First-principles data

Q: What does transition-state theory on CCSD(T)//PBE0-D3(BJ) give for the gas-phase reaction Si2Cl6 + HF → SiFCl3 + SiHCl3 (remark: not checked against measurements; the barrier from the reactants' complex may be much higher)?
A: The log10 of the pseudo-first-order rate constant in s⁻¹ at 100 Pa of co-reactant and 200 °C is -17.8, the log10 of the pseudo-first-order rate constant in s⁻¹ at 100 Pa of co-reactant and 300 °C is -14.1 and the log10 of the pseudo-first-order rate constant in s⁻¹ at 100 Pa of co-reactant and 400 °C is -11.5.

Q: What does transition-state theory on CCSD(T)//PBE0-D3(BJ) give for the gas-phase reaction SiBr4 + H2O → SiBr3(OH) + HBr (remark: not checked against measurements; the barrier from the reactants' complex may be much higher)?
A: The log10 of the pseudo-first-order rate constant in s⁻¹ at 100 Pa of co-reactant and 200 °C is -6.7, the log10 of the pseudo-first-order rate constant in s⁻¹ at 100 Pa of co-reactant and 300 °C is -5.0 and the log10 of the pseudo-first-order rate constant in s⁻¹ at 100 Pa of co-reactant and 400 °C is -3.8.

Task: estimate the transition-state theory on ωB97M(2)//ωB97M-V result for the gas-phase reaction TaH5 + NH3 → TaH4(NH2) + H2 (remark: not checked against measurements; the reactants first form a complex; the barrier from the reactants' complex may be much higher; at the collision or kT/h limit).
Answer: log10 of the pseudo-first-order rate constant in s⁻¹ at 100 Pa of co-reactant and 200 °C 7.0

Task: estimate the transition-state theory on PBE0-D3(BJ) result for the gas-phase reaction La(iPr-fmd)3 + H2O → La(OH)(iPr-fmd)2 + HiPr-fmd (iPr-fmd: N,N'-diisopropylformamidinato) (remark: not checked against measurements; the saddle lies below the separated products; the reactants first form a complex; the barrier from the reactants' complex may be much higher).
Answer: log10 of the pseudo-first-order rate constant in s⁻¹ at 100 Pa of co-reactant and 400 °C 6.4

Task: estimate the transition-state theory on CCSD(T)//PBE0-D3(BJ) result for the gas-phase reaction Si2Cl6 + NH3 → SiCl3(NH2) + SiHCl3 (remark: not checked against measurements; the barrier from the reactants' complex may be much higher).
Answer: log10 of the pseudo-first-order rate constant in s⁻¹ at 100 Pa of co-reactant and 200 °C -12.3, log10 of the pseudo-first-order rate constant in s⁻¹ at 100 Pa of co-reactant and 300 °C -9.6 and log10 of the pseudo-first-order rate constant in s⁻¹ at 100 Pa of co-reactant and 400 °C -7.6

Q: What does transition-state theory on r²SCAN-D4//PBE0-D3(BJ) give for the gas-phase reaction Ga(acac)3 + HF → GaF(acac)2 + Hacac (acac: acetylacetonato) (remark: not checked against measurements; the barrier from the reactants' complex may be much higher)?
A: The log10 of the pseudo-first-order rate constant in s⁻¹ at 100 Pa of co-reactant and 200 °C is -3.5, the log10 of the pseudo-first-order rate constant in s⁻¹ at 100 Pa of co-reactant and 300 °C is -2.4 and the log10 of the pseudo-first-order rate constant in s⁻¹ at 100 Pa of co-reactant and 400 °C is -1.6.

Q: What does transition-state theory on PBE0-D3(BJ) give for the gas-phase reaction Hf(MeCp)2Me(OMe) + NH3 → Hf(MeCp)Me(NH2)(OMe) + MeCpH (remark: not checked against measurements; the barrier from the reactants' complex may be much higher)?
A: The log10 of the pseudo-first-order rate constant in s⁻¹ at 100 Pa of co-reactant and 200 °C is -10.8, the log10 of the pseudo-first-order rate constant in s⁻¹ at 100 Pa of co-reactant and 300 °C is -8.6 and the log10 of the pseudo-first-order rate constant in s⁻¹ at 100 Pa of co-reactant and 400 °C is -6.9.

Task: estimate the transition-state theory on PBE0-D3(BJ) result for the gas-phase reaction Sb(OiPr)3 + H2O → Sb(OH)(OiPr)2 + iPrOH (remark: not checked against measurements; the barrier from the reactants' complex may be much higher).
Answer: log10 of the pseudo-first-order rate constant in s⁻¹ at 100 Pa of co-reactant and 200 °C -1.5, log10 of the pseudo-first-order rate constant in s⁻¹ at 100 Pa of co-reactant and 300 °C -0.9 and log10 of the pseudo-first-order rate constant in s⁻¹ at 100 Pa of co-reactant and 400 °C -0.5